{"formula": "rock-salt lithium iodide", "xc": "PBE+D3", "zone-center TO phonon frequency [cm-1]": 166, "measured": "zone-centre TO phonon 141.6 cm⁻¹ (300 K)"}